rev-vdW-DF2 predicts that CuSb in P63/mmc has a volume per atom of 19.6 Å³/atom.
DFT-r2SCAN predicts that intermetallic WMo2 in Fmmm has a volume per atom of 15.7 Å³/atom.
DFT-r2SCAN predicts that the barium strontium oxide BaSr5O6 in C2/m has a volume per atom of 17.9 Å³/atom.
DFT-r2SCAN gives the iron cobalt gallium silicide Fe2Co4GaSi in R-3m a volume per atom of 11.1 Å³/atom.